Computed values

TiCo2Be [No. 225] was studied in PBEsol, where its magnetization M equals 0.00 μ_B/atom. Within r²SCAN+rVV10, SrPdTeO6 [No. 149] is found to have a magnetization M of 0.00 μ_B/atom.